First-principles data

CSi5Sn2 (space group Cmm2), -3% [100] uniaxial strain, lateral dimensions fixed by WC → uniaxial stress, positive in tension -4.365 GPa
O9TeW2 (space group Cmmm), -3.6% [100] uniaxial strain, lateral dimensions fixed by PBE → uniaxial stress, positive in tension -14.31 GPa
ordered Ge1.5Si1.5N4 (space group Imm2), -4.5% [100] uniaxial strain, lateral dimensions fixed by PBE → uniaxial stress, positive in tension -27.95 GPa
AuCuSn2 (space group P-3m1), +3.6% [0001] uniaxial strain by PBEsol (remark: doubtful) → uniaxial stress, positive in tension 3.998 GPa
Ag3Cu9Sn4 (space group Pm), +1.5% [001] uniaxial strain by PBE → uniaxial stress, positive in tension 1.026 GPa
CuGaO8W2 (space group P2), -3.6% [001] uniaxial strain, lateral dimensions fixed by r²SCAN → uniaxial stress, positive in tension -12.62 GPa
Cu2S2Se2W (space group P2), +4.5% [010] uniaxial strain, lateral dimensions fixed by rev-vdW-DF2 (remark: doubtful) → uniaxial stress, positive in tension 3.907 GPa
CuZr (space group Pm-3m), +1.6% [110] uniaxial strain, lateral dimensions fixed by PBEsol (remark: doubtful) → uniaxial stress, positive in tension 2.849 GPa
BiCuOSe (space group P4/nmm), -0.8% [100] uniaxial strain by PBE (remark: doubtful) → uniaxial stress, positive in tension -0.984 GPa
sulvanite-type Cu3Se4Ta, -1% [111] uniaxial strain by PBE (remark: doubtful) → uniaxial stress, positive in tension -0.492 GPa
Cu4Ni (space group R-3m), -1.2% [0001] uniaxial strain by PBEsol (remark: doubtful) → uniaxial stress, positive in tension -3.241 GPa
Na2LaNdO4 (space group I-4m2), +3% uniaxial strain along [110] by PBEsol (remark: doubtful: the cell may not be fully relaxed) → uniaxial stress, positive in tension 3.247 GPa
ordered In0.5Ga0.5N (space group Pmc21), -0.5% [001] uniaxial strain by PBE (remark: doubtful) → uniaxial stress, positive in tension -1.124 GPa
BiGaIn2Sb2 (space group Imm2), -4.5% [001] uniaxial strain by LDA → uniaxial stress, positive in tension -1.558 GPa
CuAu-ordered GaAlN2 (space group P-4m2), +3% uniaxial strain along [001] by LDA (remark: doubtful) → uniaxial stress, positive in tension 5.797 GPa
Y2CdZrO6 (space group P21/c), +3% uniaxial strain along [100], other dimensions held by PBE → uniaxial stress, positive in tension 2.476 GPa